Computed values

According to DFT (r2SCAN), Mg(OH)F in Pnma has an electronic contribution to the dielectric constant of 2.23, an ionic dielectric constant ε_ion of 3.66, a refractive index (RI) of 1.49, a n_max − n_min of 0.005, a sub-bandgap reflectance of 0.039 and an optical polarizability of 2.50 Å³ per formula unit.
According to DFT (r2SCAN), LiHgPO4 in No. 113 has an electronic contribution to the dielectric constant of 3.31, an ionic dielectric constant ε_ion of 4.88, a refractive index (RI) of 1.82, a n_max − n_min of 0.165, a sub-bandgap reflectance of 0.084 and an optical polarizability of 8.91 Å³ per formula unit.
According to DFT (r2SCAN), AuAsOS in No. 4 has an electronic contribution to the dielectric constant of 5.21, an ionic dielectric constant ε_ion of 1.78, a refractive index (RI) of 2.28, a n_max − n_min of 0.250, a sub-bandgap reflectance of 0.153 and an optical polarizability of 12.8 Å³ per formula unit.
At the hybrid DFT (HSE06) level, K2Co(HPO3)2·2H2O in No. 12 shows an electronic contribution to the dielectric constant of 2.39, a refractive index (RI) of 1.55, a n_max − n_min of 0.069, a sub-bandgap reflectance of 0.046 and an optical polarizability of 16.7 Å³ per formula unit.
At the hybrid DFT (HSE06) level, manganotapiolite (manganese tantalate) shows an electronic contribution to the dielectric constant of 4.80, a refractive index (RI) of 2.19, a n_max − n_min of 0.044, a sub-bandgap reflectance of 0.139 and an optical polarizability of 14.2 Å³ per formula unit. Measurements on MnTa2O6 (manganotantalite, Pbcn) find a size of the birefringence of 0.15 (single crystal, at 589 nm).
According to hybrid DFT (HSE06), CrHPO3·2H2O in P212121 has an electronic contribution to the dielectric constant of 2.51, a refractive index (RI) of 1.59, a n_max − n_min of 0.007, a sub-bandgap reflectance of 0.051 and an optical polarizability of 9.32 Å³ per formula unit.
At the hybrid DFT (HSE06) level, RuSiP3O11 in R-3c shows an electronic contribution to the dielectric constant of 2.86, a refractive index (RI) of 1.69, a n_max − n_min of 0.000, a sub-bandgap reflectance of 0.066 and an optical polarizability of 17.8 Å³ per formula unit.
According to DFT (r2SCAN), tantala in No. 51 (remark: has imaginary modes) has an electronic contribution to the dielectric constant of 5.35, a refractive index (RI) of 2.31, a n_max − n_min of 0.378, a sub-bandgap reflectance of 0.157, an optical polarizability of 12.3 Å³ per formula unit and a maximum polar LO phonon wavenumber of 963 cm-1. Experiment gives Ta2O5 (phase not stated) an electronic permittivity of 4.84 (refractive index squared) and a refractive index of 2.28 (at 400 nm).
At the DFT (r2SCAN) level, strontium tantalum oxynitride in No. 9 shows an electronic contribution to the dielectric constant of 6.08, an ionic dielectric constant ε_ion of 60.0, a refractive index (RI) of 2.47, a n_max − n_min of 0.359, a sub-bandgap reflectance of 0.179 and an optical polarizability of 9.88 Å³ per formula unit.
At the hybrid DFT (HSE06) level, MgH4C4O6 in C2/c shows an electronic contribution to the dielectric constant of 2.38, a refractive index (RI) of 1.54, a n_max − n_min of 0.106, a sub-bandgap reflectance of 0.046 and an optical polarizability of 10.7 Å³ per formula unit.
According to hybrid DFT (HSE06), LaCoIrO6 in P312 has an electronic contribution to the dielectric constant of 6.37, a refractive index (RI) of 2.52, a n_max − n_min of 0.370, a sub-bandgap reflectance of 0.187 and an optical polarizability of 17.6 Å³ per formula unit.
According to r²SCAN and r²SCAN+rVV10, Ba2BiAlTe5 in No. 36 has an electronic contribution to the dielectric constant of 8.64, an ionic dielectric constant ε_ion of 13.1, a refractive index (RI) of 2.94, a n_max − n_min of 0.295, a sub-bandgap reflectance of 0.242 and an optical polarizability of 55.5 Å³ per formula unit.
According to hybrid DFT (HSE06), CuV5O12 in No. 5 has an electronic contribution to the dielectric constant of 5.37, a refractive index (RI) of 2.32, a n_max − n_min of 0.206, a sub-bandgap reflectance of 0.158 and an optical polarizability of 33.7 Å³ per formula unit.
At the r²SCAN+U and HSE06 level, BiFe2InO6 in R3 shows an electronic contribution to the dielectric constant of 5.89, an ionic dielectric constant ε_ion of 21.5, a refractive index (RI) of 2.43, a n_max − n_min of 0.135, a sub-bandgap reflectance of 0.173 and an optical polarizability of 17.6 Å³ per formula unit.
At the DFT (r2SCAN) level, Ca6Ge2O in No. 225 (remark: has imaginary modes) shows an electronic contribution to the dielectric constant of 15.2, a refractive index (RI) of 3.90, a n_max − n_min of 0.000, a sub-bandgap reflectance of 0.350, an optical polarizability of 43.1 Å³ per formula unit and a maximum polar LO phonon wavenumber of 382 cm-1.
According to hybrid DFT (HSE06), ZnGaAlF6 in No. 149 has an electronic contribution to the dielectric constant of 2.29, a refractive index (RI) of 1.51, a n_max − n_min of 0.003, a sub-bandgap reflectance of 0.042 and an optical polarizability of 9.24 Å³ per formula unit.